{"compound": "the gas-phase reaction SiBr2(CH3)2 → SiBr(CH2)(CH3) + HBr", "method": "PBE0-D3(BJ)", "remark": "the same calculation in ωB97M-V missed its lab check on main-group barriers; the saddle lies below the separated products", "enthalpy of activation at 298 K for a single step [kJ mol⁻¹]": 299.3, "activation entropy at 298 K and 1 bar (one step) [J/(mol K)]": 20}
{"compound": "bimolecular gas-phase exchange Co(CH2CHCH2)(CO)3 + AlH3 → CoH(CO)3 + AlH2(CH2CHCH2)", "method": "r²SCAN-D4//ωB97X-D3(BJ)", "remark": "not checked against measurements", "enthalpy of the singlet transition state relative to the separated reactants at 298 K [kJ mol⁻¹]": 64.5}